Relaxed structures from a DFT study of these cases:
- an N vacancy with added H near the interface of Si3N4 on the polar faces of GaN
- an N vacancy near the interface of Si3N4 on the polar faces of GaN

They can include metastable forms and reference structures, such as a clean host or a free molecule. Learned potentials proposed many of the starting structures, and made any amorphous part.

A periodic cell (Ga75H22N145Si50, charge +2), relaxed in r2SCAN:
292
Lattice="11.4786 0 0 -0.4415 11.4701 0 -0.2932 -0.2245 23.9293" pbc="T T T"
H 7.235 10.248 0.032
N 10.167 1.236 0.442
N 0.036 6.629 0.545
N 9.188 4.409 0.683
N 7.002 1.987 0.787
N 3.842 2.717 0.838
N 0.769 3.566 0.836
N 6.131 4.996 0.771
N 10.54 9.632 0.773
N 4.316 11.103 0.777
N 1.692 0.431 0.872
N 3.072 5.783 0.936
N 8.303 7.362 0.94
N 5.287 8.079 0.897
N 2.188 8.859 0.867
N 7.417 10.395 1.017
Ga 8.751 2.507 1.226
Ga 0.402 1.683 1.349
Ga 1.774 7.025 1.342
Ga 10.137 7.834 1.328
Ga 9.231 10.981 1.281
Ga 6.549 0.292 1.409
Ga 3.386 0.907 1.439
Ga 5.693 3.182 1.388
Ga 10.951 4.868 1.399
Ga 7.852 5.559 1.447
Ga 4.774 6.277 1.426
Ga 3.957 9.347 1.442
Ga 0.836 10.181 1.355
Ga 2.583 4.074 1.461
Ga 7.005 8.614 1.586
N 0.366 1.732 3.337
N 8.811 2.511 3.257
N 10.955 4.794 3.326
N 1.643 7.032 3.347
N 10.111 7.843 3.31
N 9.206 10.958 3.277
N 6.59 0.248 3.376
N 3.483 0.947 3.402
N 5.654 3.272 3.362
N 2.57 4.002 3.412
N 7.876 5.55 3.377
N 4.82 6.356 3.435
N 4.185 9.444 3.38
N 0.764 10.132 3.352
N 7.024 8.616 3.505
H 3.29 9.374 3.841
Ga 7.042 2.034 3.943
Ga 1.691 0.457 3.989
Ga 10.097 1.249 3.984
Ga 3.904 2.745 4.021
Ga 0.806 3.495 3.997
Ga 9.202 4.255 3.977
Ga 6.109 5.029 4.009
Ga 3.027 5.797 3.974
Ga -0.124 6.521 4.017
Ga 8.365 7.32 4.009
Ga 10.445 9.668 3.966
Ga 7.462 10.455 3.993
Ga 4.437 11.285 4.051
Ga 5.313 8.058 4.206
Ga 1.609 8.694 4.162
N 10.093 1.222 5.949
N 7.01 1.993 5.921
N 9.212 4.273 5.929
N 3.015 5.804 5.942
N 10.525 9.643 5.929
N 7.452 10.423 5.947
N 1.69 0.451 5.959
N 3.906 2.737 5.973
N 0.808 3.508 5.952
N 6.119 5.039 5.954
N -0.075 6.574 5.961
N 8.338 7.336 5.953
N 2.107 8.853 5.977
N 4.357 11.155 5.98
Ga 6.572 0.224 6.614
Ga 3.439 0.969 6.632
Ga 0.376 1.732 6.632
Ga 8.765 2.491 6.594
Ga 5.675 3.229 6.601
Ga 2.569 3.997 6.612
Ga 10.972 4.771 6.607
Ga 7.891 5.542 6.577
Ga 4.76 6.209 6.615
Ga 1.697 7.041 6.64
Ga 10.108 7.877 6.619
Ga 7.075 8.651 6.58
Ga 3.879 9.393 6.582
Ga 9.224 10.923 6.625
Ga 0.781 10.182 6.664
N 8.759 2.492 8.538
N 5.666 3.237 8.54
N 10.992 4.785 8.546
N 7.88 5.56 8.5
N 4.789 6.296 8.522
N 1.712 7.079 8.549
N 6.981 8.622 8.489
N 3.895 9.341 8.497
N 6.547 0.195 8.556
N 3.446 0.959 8.572
N 0.389 1.723 8.595
N 2.579 4.014 8.558
N 10.106 7.903 8.552
N 0.814 10.143 8.601
N 9.213 10.903 8.57
Ga 9.207 4.293 9.144
Ga 8.334 7.343 9.129
Ga 5.23 8.081 9.148
Ga 10.086 1.226 9.211
Ga 6.995 1.982 9.203
Ga 3.9 2.744 9.232
Ga 6.138 5.009 9.171
Ga 3.005 5.789 9.219
Ga -0.066 6.591 9.161
Ga 2.13 8.851 9.234
Ga 7.442 10.404 9.2
Ga 4.321 11.139 9.178
Ga 1.706 0.443 9.302
Ga 0.832 3.507 9.26
Ga 10.54 9.677 9.314
N 8.34 7.377 11.03
N 10.062 1.238 11.14
N 9.197 4.339 11.056
N 6.139 4.983 11.106
N 3.009 5.797 11.146
N -0.06 6.63 11.065
N 5.244 8.044 11.065
N 4.278 11.081 11.101
N 6.992 1.959 11.156
N 3.897 2.749 11.173
N 0.829 3.522 11.243
N 2.152 8.829 11.174
N 7.428 10.39 11.152
N 1.713 0.421 11.262
N 10.552 9.739 11.322
Ga 6.473 0.154 11.723
Ga 8.774 2.562 11.71
Ga 10.961 4.862 11.673
Ga 7.871 5.621 11.728
Ga 4.798 6.249 11.718
Ga 10.09 7.894 11.745
Ga 6.997 8.585 11.712
Ga 5.666 3.212 11.791
Ga 1.676 7.046 11.828
Ga 3.934 9.279 11.769
Ga 3.483 0.954 11.873
Ga 0.35 1.705 11.865
Ga 2.605 4.044 11.94
Ga 9.124 10.999 11.893
Ga 0.932 10.099 12.026
H 3.711 1.09 13.44
H 0.212 1.505 13.398
N 6.107 0 13.55
N 8.949 2.948 13.554
N 10.797 5.196 13.593
N 8.084 5.774 13.634
N 5.019 6.1 13.603
N 10 7.817 13.633
N 6.987 8.279 13.591
N 1.406 7.123 13.74
N 4.064 8.68 13.741
N 2.957 4.274 13.802
N 9.036 -0.018 13.928
N 5.586 3.128 13.867
H -0.013 4.531 14.019
N 1.57 9.81 13.954
H 6.559 3.381 14.086
Si 9.152 4.57 14.092
H 4.268 9.615 14.131
Si 8.404 7.418 14.158
Si 5.501 7.606 14.203
Si -0.214 6.833 14.274
Si 4.563 4.646 14.365
H 0.455 2.654 14.463
Si 2.387 8.331 14.487
H 9.334 10.957 14.485
Si 5.622 1.328 14.597
Si 6.968 11.162 14.619
Si 8.848 1.71 14.716
N 0.556 3.4 15.155
N 7.272 1.363 15.285
Si 2.181 3.902 15.274
Si 0.9 10.596 15.251
N 1.53 0.803 15.504
N 10.675 10.641 15.674
N 3.378 2.736 15.85
N 9.206 4.322 15.756
N 4.667 0.457 15.905
N 10.106 1.832 15.91
N 5.699 7.644 15.909
N 8.473 7.854 15.859
N 6.596 10.166 15.928
N -0.381 6.786 16.019
N 4.719 4.83 16.091
Si 10.619 3.457 16.182
N 2.812 8.039 16.169
Si -0.093 0.801 16.283
Si 3.028 1.174 16.281
H 9.041 5.109 16.371
N 1.96 5.253 16.4
Si 7.044 8.582 16.449
Si 9.81 7.58 16.903
Si 4.381 7.924 16.906
N 1.294 10.022 16.891
Si 5.279 10.859 16.923
Si 4.548 3.338 16.987
H 6.438 2.062 17.076
Si 3.455 5.391 17.206
Si 0.508 5.749 17.158
Si -0.359 10.191 17.296
N 4.254 9.574 17.533
N 11.081 4.207 17.621
Si 2.517 9.167 17.604
N 5.706 2.358 17.728
H 6.812 6.041 17.849
N 2.602 1.347 17.93
N 10.309 8.911 17.943
N -0.136 0.31 18.003
N 9.402 6.431 18.093
N 4.07 6.695 18.106
N 6.863 0.114 18.176
N 3.505 3.999 18.203
N 7.092 8.761 18.159
H 2.05 0.607 18.338
H 8.753 2.136 18.644
N 0.611 6.744 18.594
Si 7.932 5.987 18.802
Si 2.676 2.728 18.936
Si 7.382 10.354 18.884
N 9.648 2.201 19.124
Si 10.069 3.882 19.059
Si 5.928 1.268 19.155
N 8.362 4.423 19.346
N 2.115 8.849 19.34
Si 10.368 0.679 19.412
Si 10.571 6.509 19.376
N 8.987 10.666 19.509
Si 10.12 9.293 19.646
Si 6.508 8.12 19.722
Si 4.282 6.275 19.828
Si 1.614 7.267 19.941
N 4.987 -0.069 19.961
N 1.301 3.025 19.967
N 3.808 2.304 20.133
N 10.934 4.976 20.087
N 5.434 4.902 20.181
N 2.571 5.858 20.279
N 7.504 6.858 20.258
N 9.907 7.768 20.326
N 4.9 7.921 20.279
N 6.649 9.749 20.324
N 6.403 2.47 20.379
Si 7.118 4.035 20.438
N 2.15 0.315 20.512
Si 1.135 4.653 20.61
N -0.021 9.884 20.606
Si 1.723 10.061 20.586
Si 3.782 0.741 20.793
Si 4.899 3.366 20.758
Si 4.79 9.729 20.804
Si 1.137 1.595 21.049
N 10.995 0.936 21.134
H -0.381 10.697 21.121
Si 8.698 7.375 21.473
H 0.172 8.236 21.528
N 0.714 7.371 21.573
N 3.144 9.871 21.687
Si 7.269 10.093 21.919
N 8.37 0.285 22.149
N 7.364 4.305 22.182
N 0.788 4.83 22.329
N 8.212 8.744 22.343
N 4.518 3.643 22.422
N 9.551 6.029 22.374
N 5.541 10.142 22.416
H 7.561 0.839 22.455
N 4.083 0.941 22.476
Si 9.81 1.262 22.476
N 1.676 2.292 22.544
N 10.124 3.036 22.524
H 5.494 6.136 22.574
Si -0.159 6.236 22.632
Si 8.972 4.4 22.828
Si 5.787 4.734 22.935
Si 4.06 10.83 22.944
Si 3.43 2.408 23.037
Si 0.385 3.35 23.035
H 10.161 9.382 23.68
H 5.061 7.895 23.806
H 1.959 8.635 23.771
H 7.946 7.315 23.858

A periodic cell (Ga75H22N145Si50, charge +1, net moment 1 μB), relaxed in r2SCAN:
292
Lattice="11.4786 0 0 -0.4415 11.4701 0 -0.2932 -0.2245 23.9293" pbc="T T T"
H 7.241 10.437 -0.001
N 10.173 1.246 0.437
N 0.047 6.627 0.539
N 9.194 4.402 0.682
N 6.994 1.988 0.801
N 3.844 2.718 0.846
N 0.769 3.572 0.839
N 6.133 4.989 0.759
N 2.176 8.858 0.828
N 10.555 9.644 0.759
N 4.307 11.098 0.785
N 1.695 0.44 0.851
N 3.066 5.779 0.876
N 8.33 7.341 0.899
N 5.277 8.088 0.875
N 7.431 10.451 0.99
Ga 8.745 2.503 1.243
Ga 10.162 7.844 1.308
Ga 9.259 10.992 1.282
Ga 6.518 0.301 1.437
Ga 0.412 1.689 1.357
Ga 5.69 3.187 1.41
Ga 10.956 4.877 1.416
Ga 7.85 5.549 1.438
Ga 4.763 6.268 1.388
Ga 1.79 7.031 1.36
Ga 7.04 8.64 1.445
Ga 0.853 10.188 1.379
Ga 3.38 0.908 1.461
Ga 2.587 4.085 1.466
Ga 3.924 9.345 1.474
N 0.367 1.749 3.339
N 8.796 2.502 3.271
N 10.966 4.833 3.34
N 1.702 7.089 3.349
N 10.152 7.852 3.273
N 9.262 10.961 3.264
N 6.521 0.219 3.39
N 3.484 0.943 3.417
N 5.65 3.281 3.378
N 2.575 4.006 3.412
N 7.872 5.534 3.359
N 4.818 6.336 3.382
N 7.099 8.646 3.369
N 3.92 9.359 3.409
N 0.83 10.125 3.357
Ga 8.427 7.295 3.912
Ga 5.269 8.1 3.942
Ga 7.498 10.508 3.908
Ga 1.686 0.453 3.988
Ga 10.105 1.252 3.992
Ga 7.007 2.016 3.962
Ga 3.9 2.734 4.034
Ga 0.805 3.514 4.001
Ga 9.212 4.26 3.981
Ga 6.098 5.047 4.029
Ga 3.022 5.809 3.981
Ga -0.038 6.597 4.013
Ga 2.121 8.856 4.019
Ga 10.544 9.652 3.961
Ga 4.347 11.15 4.068
Ga 6.813 8.561 5.782
N 6.98 1.988 5.937
N 9.182 4.278 5.934
N 2.986 5.797 5.946
N 8.316 7.342 5.883
N 10.511 9.646 5.923
N 7.429 10.401 5.898
N 1.677 0.451 5.963
N 10.069 1.21 5.958
N 3.891 2.724 5.986
N 0.787 3.507 5.956
N 6.062 5.093 5.975
N -0.105 6.585 5.96
N 2.103 8.861 5.966
N 4.336 11.083 6.014
Ga 6.543 0.191 6.6
Ga 3.438 0.938 6.632
Ga 0.361 1.724 6.628
Ga 8.743 2.49 6.59
Ga 5.65 3.261 6.602
Ga 2.557 4.004 6.608
Ga 10.954 4.786 6.593
Ga 7.853 5.568 6.559
Ga 1.674 7.076 6.601
Ga 10.062 7.89 6.593
Ga 0.787 10.152 6.626
Ga 9.188 10.89 6.608
Ga 4.703 6.351 6.653
Ga 3.858 9.289 6.664
H 7.041 8.816 7.728
N 8.745 2.499 8.54
N 5.652 3.247 8.548
N 10.976 4.791 8.543
N 7.865 5.576 8.496
N 1.699 7.088 8.54
N 10.085 7.908 8.543
N 6.539 0.195 8.564
N 3.437 0.963 8.582
N 0.377 1.726 8.598
N 2.562 4.016 8.563
N 4.77 6.288 8.588
N 3.87 9.361 8.591
N 0.796 10.145 8.594
N 9.192 10.909 8.571
N 6.977 8.65 8.726
Ga 9.191 4.301 9.134
Ga -0.073 6.6 9.144
Ga 10.077 1.232 9.203
Ga 6.978 1.99 9.195
Ga 3.883 2.75 9.229
Ga 6.121 5.017 9.179
Ga 2.98 5.792 9.224
Ga 8.351 7.327 9.163
Ga 5.17 8.074 9.207
Ga 2.1 8.856 9.249
Ga 4.309 11.151 9.202
Ga 1.694 0.44 9.292
Ga 0.817 3.512 9.251
Ga 10.526 9.683 9.3
Ga 7.447 10.472 9.281
N 10.051 1.243 11.141
N 9.184 4.345 11.055
N 6.131 4.987 11.124
N -0.072 6.639 11.061
N 8.335 7.377 11.063
N 5.232 8.05 11.119
N 4.27 11.097 11.132
N 6.981 1.966 11.16
N 3.885 2.757 11.178
N 0.816 3.529 11.244
N 2.991 5.802 11.16
N 2.134 8.833 11.196
N 7.423 10.412 11.214
N 1.703 0.426 11.265
N 10.54 9.746 11.328
Ga 8.764 2.568 11.708
Ga 10.949 4.87 11.663
Ga 7.86 5.621 11.743
Ga 4.782 6.248 11.731
Ga 6.991 8.592 11.735
Ga 6.459 0.172 11.75
Ga 5.654 3.217 11.791
Ga 1.662 7.051 11.834
Ga 10.086 7.9 11.754
Ga 3.917 9.291 11.787
Ga 3.469 0.966 11.882
Ga 0.341 1.712 11.86
Ga 2.593 4.049 11.941
Ga 9.127 11.011 11.916
Ga 0.918 10.106 12.028
H 0.199 1.514 13.396
H 3.7 1.105 13.453
N 6.098 0.007 13.575
N 8.942 2.949 13.559
N 10.79 5.197 13.593
N 5.009 6.1 13.618
N 9.995 7.818 13.645
N 6.981 8.279 13.613
N 8.077 5.772 13.652
N 2.953 4.27 13.809
N 1.399 7.121 13.752
N 4.055 8.682 13.763
N 5.58 3.129 13.879
N 9.031 -0.01 13.951
H -0.017 4.532 14.01
N 1.562 9.809 13.966
H 6.553 3.383 14.091
Si 9.149 4.569 14.097
Si 8.399 7.416 14.168
Si 5.492 7.607 14.213
H 4.256 9.615 14.158
Si -0.22 6.832 14.28
Si 4.557 4.644 14.372
H 0.451 2.655 14.463
Si 2.378 8.331 14.498
H 9.327 10.965 14.51
Si 5.614 1.336 14.613
Si 6.962 11.171 14.637
Si 8.842 1.715 14.727
N 0.553 3.399 15.157
N 7.267 1.371 15.303
Si 2.177 3.9 15.278
Si 0.895 10.596 15.26
N 1.523 0.803 15.512
N 10.67 10.642 15.685
N 9.206 4.321 15.761
N 4.661 0.457 15.921
N 10.103 1.834 15.919
N 3.373 2.733 15.858
N 5.693 7.642 15.921
N 8.47 7.853 15.871
N 6.59 10.166 15.939
N -0.385 6.782 16.026
N 4.715 4.826 16.1
Si 10.619 3.457 16.185
N 2.803 8.036 16.183
Si -0.098 0.801 16.292
Si 3.022 1.171 16.289
H 9.041 5.108 16.375
N 1.958 5.25 16.405
Si 7.039 8.58 16.455
Si 9.808 7.578 16.91
Si 4.375 7.921 16.915
N 1.29 10.024 16.901
Si 5.273 10.857 16.934
Si 4.543 3.335 16.994
H 6.436 2.064 17.084
Si 3.451 5.387 17.213
Si 0.506 5.746 17.162
Si -0.363 10.191 17.305
N 4.248 9.571 17.541
N 11.081 4.203 17.624
Si 2.511 9.164 17.612
N 5.702 2.357 17.734
H 6.814 6.037 17.847
N 2.593 1.344 17.936
N 10.307 8.909 17.949
N -0.14 0.309 18.012
N 9.402 6.426 18.098
N 4.067 6.691 18.113
N 6.859 0.112 18.183
N 3.499 3.996 18.209
N 7.09 8.759 18.165
H 2.044 0.604 18.347
N 0.612 6.742 18.597
H 8.751 2.132 18.653
Si 7.931 5.982 18.803
Si 2.674 2.723 18.943
Si 7.378 10.352 18.89
N 9.647 2.198 19.13
Si 10.068 3.878 19.061
Si 5.921 1.266 19.162
N 8.361 4.417 19.344
N 2.112 8.845 19.346
Si 10.366 0.677 19.424
Si 10.573 6.504 19.38
N 8.985 10.663 19.513
Si 6.507 8.116 19.728
Si 10.118 9.29 19.653
Si 4.281 6.269 19.834
Si 1.613 7.262 19.948
N 4.983 -0.075 19.963
N 1.302 3.02 19.972
N 3.816 2.293 20.128
N 10.935 4.971 20.086
N 5.435 4.894 20.178
N 2.571 5.853 20.281
N 7.504 6.853 20.257
N 9.908 7.764 20.326
N 4.9 7.915 20.285
N 6.644 9.745 20.326
N 6.406 2.463 20.382
Si 7.121 4.028 20.441
N 2.148 0.312 20.518
Si 1.134 4.647 20.615
N -0.023 9.882 20.612
Si 1.722 10.057 20.594
Si 3.781 0.734 20.802
Si 4.9 3.359 20.761
Si 4.786 9.727 20.811
N 10.995 0.931 21.14
Si 1.136 1.592 21.059
H -0.383 10.698 21.124
Si 8.702 7.367 21.472
H 0.172 8.229 21.528
N 0.715 7.366 21.57
N 3.143 9.868 21.69
Si 7.269 10.085 21.92
N 8.371 0.281 22.146
N 7.37 4.298 22.18
N 0.788 4.826 22.326
N 8.213 8.739 22.332
N 4.519 3.634 22.42
N 9.556 6.023 22.368
N 5.538 10.141 22.417
H 7.562 0.834 22.451
N 4.084 0.936 22.48
Si 9.811 1.261 22.49
N 1.68 2.294 22.546
N 10.129 3.035 22.517
H 5.5 6.123 22.564
Si -0.151 6.232 22.643
Si 8.979 4.393 22.831
Si 5.791 4.722 22.933
Si 3.432 2.403 23.049
Si 0.388 3.351 23.043
Si 4.055 10.825 22.958
H 1.938 8.631 23.734
H 10.202 9.408 23.666
H 8.004 7.233 23.813
H 4.992 7.914 23.782

A periodic cell (Ga75H22N145Si50, charge +1, net moment 1 μB), relaxed in r2SCAN:
292
Lattice="11.4786 0 0 -0.4415 11.4701 0 -0.2932 -0.2245 23.9293" pbc="T T T"
H 7.254 10.131 0.072
N 10.136 1.238 0.452
N 0.014 6.636 0.552
N 9.171 4.416 0.696
N 4.279 11.14 0.739
N 1.658 0.45 0.83
N 6.981 1.97 0.8
N 3.822 2.738 0.83
N 0.756 3.582 0.84
N 6.109 5.007 0.795
N 2.089 8.862 0.752
N 10.491 9.642 0.771
N 5.224 8.11 0.948
N 3.077 5.806 0.951
N 8.251 7.383 0.983
N 7.382 10.359 1.051
Ga 8.727 2.505 1.245
Ga 10.106 7.846 1.342
Ga 3.83 9.387 1.333
Ga 0.789 10.202 1.348
Ga 9.191 10.973 1.32
Ga 6.516 0.265 1.411
Ga 3.344 0.931 1.429
Ga 0.377 1.695 1.354
Ga 5.676 3.177 1.396
Ga 10.939 4.883 1.42
Ga 1.761 7.044 1.363
Ga 2.574 4.099 1.474
Ga 7.836 5.565 1.469
Ga 4.762 6.304 1.504
Ga 6.926 8.599 1.699
N 3.676 9.56 3.241
N 0.335 1.756 3.334
N 8.788 2.498 3.268
N 10.965 4.833 3.343
N 10.113 7.844 3.31
N 0.744 10.154 3.33
N 9.179 10.935 3.308
N 6.52 0.182 3.382
N 3.436 0.997 3.384
N 5.647 3.245 3.363
N 2.567 4.032 3.422
N 7.883 5.535 3.395
N 1.689 7.102 3.351
N 4.853 6.367 3.52
H 4.35 8.849 3.51
N 6.967 8.572 3.611
Ga 7.012 1.979 3.944
Ga 1.656 0.466 3.969
Ga 10.079 1.232 3.99
Ga 3.887 2.757 4.027
Ga 0.802 3.515 3.998
Ga 9.22 4.248 3.985
Ga 6.126 4.982 4.028
Ga 3.033 5.833 3.994
Ga -0.048 6.593 4.016
Ga 8.399 7.301 4.031
Ga 2.009 8.886 3.993
Ga 10.491 9.654 3.973
Ga 7.43 10.421 4.033
Ga 4.316 11.238 4.017
Ga 5.5 7.823 4.714
N 1.685 0.452 5.946
N 7.029 1.937 5.921
N 9.246 4.238 5.936
N 2.094 8.873 5.935
N 10.527 9.633 5.936
N 10.099 1.2 5.955
N 3.911 2.736 5.979
N 0.827 3.5 5.955
N 6.177 4.934 5.972
N 3.065 5.806 5.965
N -0.022 6.557 5.962
N 8.441 7.279 5.973
N 7.453 10.37 5.983
N 4.341 11.182 5.958
Ga 3.872 9.385 6.48
Ga 6.563 0.176 6.604
Ga 3.432 0.966 6.619
Ga 0.382 1.724 6.625
Ga 8.775 2.464 6.592
Ga 5.694 3.164 6.607
Ga 2.584 4.005 6.612
Ga 11.001 4.77 6.6
Ga 7.931 5.502 6.583
Ga 4.84 6.132 6.642
Ga 1.74 7.078 6.598
Ga 10.178 7.857 6.62
Ga 7.162 8.567 6.618
Ga 0.798 10.161 6.622
Ga 9.231 10.9 6.625
N 3.924 9.323 8.445
N 8.77 2.477 8.542
N 11.01 4.776 8.548
N 7.901 5.541 8.511
N 4.816 6.265 8.542
N 1.737 7.075 8.531
N 7.018 8.597 8.516
N 6.559 0.173 8.555
N 3.456 0.947 8.567
N 0.399 1.715 8.595
N 5.681 3.21 8.551
N 2.593 4.003 8.563
N 10.134 7.89 8.561
N 0.831 10.136 8.584
N 9.228 10.891 8.577
Ga 9.229 4.276 9.143
Ga 8.367 7.32 9.138
Ga 5.245 8.068 9.125
Ga 4.329 11.113 9.149
Ga 10.1 1.213 9.208
Ga 7.008 1.956 9.203
Ga 3.91 2.729 9.227
Ga 6.161 4.982 9.177
Ga 3.02 5.783 9.207
Ga -0.032 6.583 9.153
Ga 2.158 8.847 9.199
Ga 7.458 10.388 9.196
Ga 1.716 0.43 9.286
Ga 0.846 3.498 9.253
Ga 10.565 9.667 9.301
N 8.357 7.365 11.04
N 10.073 1.231 11.142
N 9.211 4.33 11.06
N 6.154 4.97 11.115
N 3.019 5.791 11.142
N -0.045 6.623 11.065
N 5.255 8.036 11.053
N 4.287 11.071 11.086
N 7.004 1.947 11.162
N 3.906 2.742 11.174
N 0.839 3.516 11.243
N 2.163 8.824 11.157
N 7.439 10.382 11.154
N 1.724 0.416 11.256
N 10.566 9.732 11.32
Ga 6.479 0.142 11.715
Ga 8.785 2.554 11.71
Ga 10.974 4.857 11.67
Ga 7.884 5.611 11.729
Ga 4.809 6.243 11.707
Ga 10.106 7.888 11.741
Ga 7.006 8.575 11.702
Ga 3.943 9.269 11.75
Ga 5.675 3.201 11.788
Ga 1.689 7.045 11.819
Ga 3.496 0.944 11.859
Ga 0.363 1.699 11.861
Ga 2.614 4.04 11.931
Ga 9.136 10.991 11.883
Ga 0.944 10.094 12.01
H 3.735 1.087 13.432
H 0.225 1.508 13.396
N 6.104 -0.003 13.546
N 8.954 2.95 13.555
N 10.8 5.199 13.595
N 8.088 5.774 13.638
N 5.021 6.101 13.598
N 10.002 7.819 13.633
N 6.987 8.279 13.588
N 1.407 7.129 13.737
N 4.066 8.68 13.734
N 2.952 4.28 13.799
N 9.033 -0.014 13.931
N 5.582 3.131 13.868
H -0.01 4.535 14.021
N 1.571 9.816 13.952
H 6.553 3.383 14.091
Si 9.156 4.571 14.092
H 4.271 9.618 14.115
Si 8.405 7.42 14.154
Si 5.501 7.609 14.197
Si -0.212 6.838 14.272
Si 4.558 4.651 14.358
H 0.451 2.658 14.467
Si 2.389 8.338 14.48
H 9.33 10.96 14.487
Si 5.613 1.329 14.586
Si 6.965 11.168 14.616
Si 8.844 1.711 14.715
N 0.553 3.401 15.162
Si 0.898 10.6 15.248
N 7.266 1.368 15.279
Si 2.175 3.912 15.272
N 1.526 0.807 15.503
N 10.673 10.647 15.675
N 3.372 2.747 15.848
N 9.203 4.326 15.757
N 4.661 0.466 15.905
N 10.101 1.837 15.913
N 5.696 7.652 15.906
N 8.47 7.863 15.858
N 6.591 10.175 15.928
N -0.387 6.794 16.02
N 4.71 4.843 16.086
Si 10.615 3.461 16.186
N 2.81 8.048 16.165
Si -0.097 0.806 16.282
Si 3.023 1.185 16.279
H 9.038 5.116 16.368
N 1.95 5.265 16.397
Si 7.04 8.591 16.447
Si 9.804 7.589 16.903
Si 4.378 7.935 16.901
N 1.29 10.029 16.89
Si 5.275 10.871 16.921
Si 4.538 3.353 16.984
H 6.427 2.075 17.067
Si 3.446 5.407 17.199
Si 0.499 5.758 17.161
Si -0.362 10.199 17.298
N 4.25 9.584 17.531
N 11.072 4.218 17.624
Si 2.512 9.174 17.602
N 5.699 2.375 17.722
H 6.805 6.052 17.849
N 2.587 1.367 17.926
N 10.301 8.921 17.945
N -0.143 0.318 18.004
N 9.392 6.443 18.097
N 4.061 6.709 18.102
N 6.858 0.13 18.173
N 3.494 4.017 18.196
N 7.085 8.774 18.158
H 2.037 0.628 18.337
H 8.743 2.149 18.644
N 0.599 6.755 18.598
Si 7.921 6 18.806
Si 2.66 2.751 18.931
Si 7.372 10.369 18.883
N 9.64 2.214 19.119
Si 10.058 3.896 19.063
Si 5.921 1.289 19.151
N 2.102 8.862 19.336
Si 10.359 0.692 19.416
N 8.351 4.438 19.355
Si 10.558 6.524 19.383
N 8.977 10.68 19.507
Si 10.107 9.306 19.648
Si 6.497 8.137 19.724
Si 4.272 6.292 19.828
N 4.973 -0.045 19.944
Si 1.6 7.282 19.946
N 1.285 3.044 19.962
N 3.797 2.331 20.122
N 10.92 4.99 20.09
N 5.423 4.922 20.177
N 2.561 5.875 20.28
N 7.491 6.873 20.259
N 9.889 7.784 20.331
N 4.888 7.94 20.274
N 6.637 9.767 20.321
N 6.39 2.49 20.378
N 2.133 0.338 20.499
Si 7.106 4.055 20.45
Si 1.12 4.669 20.617
N -0.031 9.9 20.602
Si 1.712 10.083 20.576
Si 3.766 0.767 20.776
Si 4.886 3.389 20.76
Si 4.775 9.751 20.796
Si 1.12 1.614 21.049
N 10.98 0.951 21.137
H -0.393 10.711 21.12
Si 8.68 7.389 21.484
H 0.156 8.249 21.529
N 0.697 7.384 21.574
N 3.131 9.901 21.668
Si 7.245 10.114 21.925
N 8.352 0.3 22.152
N 7.345 4.322 22.195
N 0.771 4.846 22.333
N 8.183 8.759 22.343
N 4.503 3.669 22.421
N 9.532 6.043 22.38
N 5.52 10.169 22.403
H 7.551 0.845 22.493
N 4.07 0.976 22.451
Si 9.793 1.271 22.494
N 1.662 2.317 22.536
N 10.109 3.048 22.532
H 5.484 6.157 22.592
Si -0.177 6.25 22.649
Si 8.954 4.412 22.846
Si 4.043 10.869 22.925
Si 3.413 2.433 23.034
Si 0.37 3.367 23.044
Si 5.766 4.754 22.961
H 1.79 8.597 23.658
H 10.097 9.396 23.68
H 7.871 7.356 23.907
H 5.047 7.89 23.861
